According to LAK on r2SCAN geometries, an O atom (bonded to 1 In, 1 Ga and 1 Zn; 2.57 Å from the defect) at an O vacancy holding two H (charge +2; as one H on metal and a hydroxyl; the missing O was bonded to 2 Ga and 1 Zn; nearest metals Ga at 1.8 Å, Ga at 1.9 Å, Zn at 2.5 Å, Zn at 3.9 Å and Ga at 3.9 Å) in InGaZnO4 (amorphous) (remark: such values missed their lab check; a learned potential made the glass) has a ¹⁷O C_Q of 4.63 MHz.